DFT results

crystal; system; method; remark; segregation energy from a substitutional site in bulk CoSi2 (negative if bound) (most stable site) [eV]
Al substitution for Si at the Σ11 (113)[1-10] symmetric tilt GB in fluorite CoSi2; Γ = 1/0.94 atoms/nm²; RPBE; not checked against measurements; -0.55